A (010) slab of lanthanum cobalt scandium oxide (La₂CoScO₆) (space group #14) (spin polarisation off) was studied in r²SCAN, where its surface energy equals 1.46 J/m^2.
Within r²SCAN, Sr₄Zn₂TaSbO₁₀F₂(312̄) (space group #8) (remark: may be polar) is found to have a surface energy of 1.09 J/m^2.
A (031) slab of W-Ni-Pd compound WNiPd (space group #59) (spin polarisation off) was studied in r²SCAN, where its surface energy equals 2.55 J/m^2.
The (011) surface of SrCuInS3 (space group Cmcm) was studied in r2SCAN+rVV10, where its surface energy equals 0.60 J/m^2.
Within r²SCAN, a (111) slab of Sc-Ag-Ga compound Sc₂AgGa (space group #225) is found to have a surface energy of 1.39 J/m^2.
Cd₄(BH₄)I₇(202̄1) (space group #156) was studied in r2SCAN+rVV10, where its surface energy equals 0.21 J/m^2.
A (022̄1) slab of Y-Ni-Ir compound Y₃Ni₃Ir (space group #148) (spin polarisation off) was studied in r²SCAN, where its surface energy equals 1.34 J/m^2.
Within r²SCAN, the (111) surface of Y2Zn (space group Pnma) is found to have a surface energy of 1.28 J/m^2.
A (211) slab of scandium zinc nitride (Sc₃Zn₃N) (space group #227) was studied in r²SCAN, where its surface energy equals 1.62 J/m^2.
The (111) surface of Mg2PCl (space group I-42d) was studied in r²SCAN, where its surface energy equals 0.48 J/m^2.
Within r²SCAN, Ti₄Ta₃GaAlC₆(103̄) (space group #10) is found to have a surface energy of 1.63 J/m^2.
The (110) surface of MgB2O4 (space group I-4) was studied in r²SCAN, where its surface energy equals 0.99 J/m^2.
A (101) slab of V-Ga compound VGa₃ (space group #139) was studied in r2SCAN+rVV10, where its surface energy equals 1.60 J/m^2.
Within r²SCAN, Na₂TeO₄(130) (space group #60) is found to have a surface energy of 0.63 J/m^2.
ordered Cd₀.₅Zn₀.₅O(102) (space group #122) was studied in r²SCAN, where its surface energy equals 1.01 J/m^2.
Cs₁₁Be₃Ge₄F₁₃(101̄1) (space group #146) was studied in r²SCAN (remark: may be polar), where its surface energy equals 0.23 J/m^2.
Within r²SCAN, a (100) slab of Sc-Mg compound Sc₄Mg₂₃ (space group #216) is found to have a surface energy of 0.83 J/m^2.
Within r²SCAN, PbBi₂V₂MoO₁₂(001) (space group #81) is found to have a surface energy of 0.33 J/m^2.
Within r²SCAN, the (100) surface of P2O5 (space group P41212) is found to have a surface energy of 0.37 J/m^2.
LaSiO₃(101) (space group #14) was studied in r²SCAN, where its surface energy equals 0.77 J/m^2.
GeS₂(001) (space group #14) was studied in r²SCAN, where its surface energy equals 0.02 J/m^2.
LiHgZnInSe₂S₂(111̄) (space group #1) was studied in r2SCAN+rVV10, where its surface energy equals 0.60 J/m^2.
A (213̄0) slab of Lu-Mg-Pt compound Lu₆MgPt₇ (space group #148) was studied in r²SCAN, where its surface energy equals 1.36 J/m^2.
Within PBEsol, the (201) surface of IrPt3Si2 (space group P-4m2) is found to have a surface energy of 2.11 J/m^2.
The (20-1) surface of Ba2Zr5N8 (space group Cm) was studied in r²SCAN (remark: may be polar), where its surface energy equals 0.96 J/m^2.
Within r²SCAN, Rb₂GeBr₄(010) (space group #62) is found to have a surface energy of 0.08 J/m^2.
A (101̄1) slab of scandium nickel boride (Sc₃Ni₇B₂) (space group #166) (spin polarisation off) was studied in r²SCAN, where its surface energy equals 2.23 J/m^2.
NaLiTlMgSbSe₄(101̄3) (space group #186) was studied in r²SCAN, where its surface energy equals 0.38 J/m^2.
A (010) slab of W-Ni-Ru compound W₂NiRu (space group #63) (spin polarisation off) was studied in r²SCAN, where its surface energy equals 2.49 J/m^2.
Within r²SCAN, a (111) slab of tantalum platinum silicide (TaPt₅Si) (space group #123) is found to have a surface energy of 1.71 J/m^2.
Within r²SCAN, Sr₂₃SiO₂₄(110) (space group #38) is found to have a surface energy of 1.10 J/m^2.
A (101̄) slab of tin tantalum oxide (SnTa₂O₆) (space group #5) was studied in r²SCAN, where its surface energy equals 0.47 J/m^2.